Calculated properties

Q: What does r2SCAN give for V_O + 2 Cl near the a-SiO₂/a-InGaZnO₄ interface (at a depth of 1.3 Å in amorphous InGaZnO₄ from interface 1) (remark: one site in one model; shallow levels aren't counted; includes a wider rearrangement of the stack; its depth differs with its charge)?
A: The most stable defect charge state with the Fermi energy at the amorphous InGaZnO₄ valence-band edge is 2 e and the stable charge state with the Fermi level at the conduction band minimum of a-InGaZnO₄ is 0.00 e.

Q: What does HSE06//r²SCAN+rVV10 give for the initially clean (010) facet of α-phase MoO₃ with HCl adsorbed to a surface density of 3.1 × 10¹⁴ molecules/cm² (1.29 nm² surface cell) (remark: a rebuilt layer, which a real surface needn't reach; the slab may be too thin)?
A: The VBM of the upper half of the slab vs. vacuum is -8.60 eV and the E_CBM − E_vac for the slab's top half is -6.07 eV.

Q: What does r²SCAN on HSE06 geometries give for a Pt_Ge center in germanium (Ge) (at the measured lattice, charge -1, spin 1/2, about Cs symmetry, nucleus: Pt with 4 Ge at 2.37 to 2.39 Å, part of the defect and with the most spin) (remark: transition-metal guests' couplings missed their lab check; sensitive to the k-mesh; much of the isotropic part may be the PAW potential's error; rough, as it's sensitive to the k-mesh; the orbital term is left out, and may be large; in a test radical the isotropic part was over 25% off the all-electron value)?
A: The ¹⁹⁵Pt isotropic hyperfine constant is -205 MHz.

Q: What does BEEF-vdW on rev-vdW-DF2 geometries give for an ordered monolayer of the carboxylic acid C12H24O2 (R-COOH → RCOO* + H*, R = undecyl, H* on a surface anion) on ZrO₂(1̄11) (monoclinic, clean surface) (remark: not checked against measurements; a small difference, which magnifies errors)?
A: The incremental reaction energy per added molecule (2.25 → 4.51 nm⁻², negative if exothermic) is -1.5 eV.

Q: What does r²SCAN+rVV10 give for a surface Co atom (bonded to 9 Co, and to W of the adsorbate; 0.2 Å below the adsorbate-free surface's top heavy atom) beside reacted WCl6 (split into Cl4W (on Co) and 2 × Cl (on Co)) on bare Co(0001) (coverage 1.19 per nm²) (remark: other products may be lower)?
A: The minimum Co–Co bond length is 2.27 Å, the longest Co-Co bond distance is 2.52 Å and the interatomic distance of the Co-W bond (substrate to adsorbate) is 2.19 Å.

Task: estimate the PBEsol result for the band of the symmetric N-H stretch of weakly hydrogen-bonded NH2 bonded to Hf and Si (one mode per cell) at the reacting site after the step N-Hf(NH2)(NEtMe)2* + NH3 → N-Hf(NH2)2(NEtMe)* + HNEtMe (earlier: Hf(NEtMe)4 binds at N-H and loses NEtMe as HNEtMe, then NH3 replaces the grafted group's NEtMe with NH2, releasing HNEtMe) on β-Si₃N₄(0001) with NH₂ and NH coverages of 6.0 and 6.0 nm⁻² (cell area 1.5 nm²) (remark: such values missed their lab check in r2SCAN+rVV10; the product may have lower forms).
Answer: harmonic wavenumber 3362 cm-1

Task: estimate the DD-PBE0 on HSE06 geometries result for a Tc_Ti center in tetragonal strontium titanate (charge +1, spin 1, about C1 symmetry, nucleus: Tc with 6 O at 1.89 to 2.01 Å, part of the defect and with the most spin) (remark: transition-metal guests' couplings missed their lab check; some of the distortion may be the host's own; the orbital term is left out, and may be large).
Answer: isotropic hyperfine coupling constant a_iso of ⁹⁹Tc -315 MHz and ⁹⁹Tc dipolar hyperfine constant b (A∥ = a + 2b) 63.9 MHz

Q: What does r2SCAN give for N_O defect near the interface between amorphous Al₂O₃ and the amorphous InGaZnO₄ beneath it (0.6 Å deep in the a-InGaZnO₄ layer measured from interface 2, bonded to 1 Al, 1 Ga and 1 In) (remark: one site in one model; includes a wider rearrangement of the stack; not converged with the cell's size; an unsure charge correction; the same calculation in HSE06 missed its lab check)?
A: The effective electron correlation energy, U_eff, of the defect in charge state +2 is -1.10 eV and the effective electron correlation energy, U_eff, of the defect in charge state +1 is 1.30 eV.

Q: What does PBEsol give for a 2-atom W cluster on hydroxylated α-Al2O3(0001), with 15.3 bridging OH per nm² (lowest form found, unreacted with the surface) (remark: the same calculation in r2SCAN+rVV10 missed its lab check; may include a change of the surface itself; the intact adatom is only metastable; rests on an intact structure that is metastable against reacting with the surface)?
A: The E_b = [n E_adatom/slab − E_cluster/slab − (n − 1) E_slab]/n is 2.36 eV and the detachment energy of one atom to an isolated adatom is 4.71 eV.

Task: estimate the optB88-vdW on rev-vdW-DF2 geometries result for an ordered monolayer of the phosphonic acid C12H27O3P (R-PO(OH)2 → RPO3H* + ½ H2, R = dodecyl) on clean Re(0001) single-crystal surface (remark: not checked against measurements; a small difference, which magnifies errors).
Answer: incremental reaction energy per added molecule (3.81 → 4.36 nm⁻², negative if exothermic) -4.3 eV and incremental reaction energy per added molecule (4.36 → 5.08 nm⁻², negative if exothermic) -3.6 eV

Q: What does HSE06 on r²SCAN geometries give for an O atom (bonded to 1 In, 1 Ga and 2 Zn; 2.83 Å from the defect) at an O vacancy with one H 2.2 Å away (charge -1; as H on metal; the missing O was bonded to 1 In, 1 Ga and 2 Zn; the metals nearest to the vacant site are Ga at 1.7 Å, Zn at 1.8 Å, Zn at 2.3 Å, In at 2.4 Å and Zn at 2.9 Å) in amorphous InGaZnO4 (cooled at 3 K/ps) (remark: such values missed their lab check; a learned potential made the glass; metals trap two of the electrons, and in HSE06 such forms are almost never as stable as charge +1; the sign means little, as η is near 1)?
A: The ¹⁷O NMR quadrupolar coupling parameter C_Q is -1.47 MHz.

Task: estimate the r2SCAN result for a Mg_Ge center in α-quartz germanium dioxide (total magnetic moment 0 μB for q = 0 and 1 μB for q = -1, metastable configuration at q = 0) (remark: it has rearranged away from the named sites; a lower electronic state was found; one vibration describes it poorly; from an extrapolated curve; such barriers missed their lab check, and real ones can be far lower).
Answer: electron capture barrier E_b (classical, CCD, initial charge state q = 0) 0.06 eV

Q: What does HSE06 give for a Cu_Hf center in hafnium silicate (HfSiO₄) (space group I4₁/amd) (charge +1, spin 2, about C1 symmetry, nucleus: O with 1 Si at 1.67 Å and 1 Hf at 2.15 Å, 2.94 Å from the atom with the most spin) (remark: a lower, rearranged state exists)?
A: The spin-up minus spin-down p occupation in the atom's PAW sphere is 0.612 electrons.

Q: What does LAK on r²SCAN geometries give for an O atom (bonded to 2 In and 1 Ga at 1.84 to 2.20 Å) in amorphous In-Ga-O with In:Ga = 1:1 (defect-free, melt-quenched sample 6) (remark: such values missed their lab check; a learned potential made the glass)?
A: The ¹⁷O NMR quadrupolar coupling parameter C_Q is 5.54 MHz.

Q: What does HSE06 ΔSCF on r²SCAN+rVV10 geometries give for an F atom (bonded to C, and to Hf of the surface; F-C 1.43 Å, F-surface Hf 2.43 Å) of intact adsorbed hexafluorobutadiene on bare, unpassivated (001) surface of the monoclinic polymorph of HfO₂ (surface concentration Γ = 0.95 nm⁻²) (remark: not checked against measurements; the surface is metastable, as it has a lower form; at best metastable, as a reacted form is lower; a bond of the surface opens)?
A: The ΔBE(F 1s) vs. F bonded to C at 1.35 Å in C₄F₆(g) is -0.83 eV.

Q: What does LAK on r²SCAN geometries give for an O atom (bonded to 2 Ga and 1 Zn; 3.09 Å from the defect) at an O vacancy (charge +2; the missing O was bonded to 1 In and 2 Ga; nearest metals In at 1.9 Å, Ga at 2.2 Å, Ga at 2.7 Å, Ga at 3.4 Å and Ga at 3.5 Å) in amorphous In-Ga-Zn oxide (In:Ga:Zn = 3:2:1) (remark: such values missed their lab check; a learned potential made the glass; includes a lasting rearrangement of the glass)?
A: The ¹⁷O NMR quadrupolar coupling parameter C_Q is 4.66 MHz.